Simulation summary

rhombohedral Li5Tl2 (R-3m) by DFT (r2SCAN) -> (1/ρ)(dρ/dT) at room temperature 0.36 % per K, volume resistivity at 77 K 3.6 uOhm cm, 8 nm wire resistivity at room temperature along the best of three axes 33 uOhm cm, current-weighted average electron MFP ⟨ℓ⟩ at room temperature 7.0 nm, Drude relaxation time at room temperature 7.4 fs, electron thermal conductivity k_e at room temperature (WF law) 37 W m-1 K-1
tetragonal LaMn2Ge2 (I4/mmm) by DFT (r2SCAN) -> compressive thermal stress along a per unit temperature rise in a fixed cell at room temperature 2.8 MPa/K, ∂P_b/∂T at constant strain at room temperature 2.8 MPa/K, temperature derivative of thermal pressure in the c direction at room temperature 3.2 MPa/K
rhombohedral CdPdF6 (R-3), holes in the valence band by r²SCAN with spin–orbit coupling (remark: The holes are so heavy that they may hop rather than move in bands, which the calculation assumes) -> Seebeck coefficient S at room temperature and doping concentration 1e+18 cm⁻³ 775 uV/K, Seebeck coefficient S at room temperature and doping concentration 1e+19 cm⁻³ 576 uV/K, Seebeck coefficient S at room temperature and doping concentration 1e+20 cm⁻³ 379 uV/K, Seebeck coefficient S at room temperature and doping concentration 1e+21 cm⁻³ 187 uV/K
Bi3GaO6 (P21/c) by DFT (r2SCAN) (remark: has imaginary modes) -> most negative phonon frequency -81 cm⁻¹, max. phonon frequency 573 cm⁻¹, maximum ω_LO(Γ) 562 cm⁻¹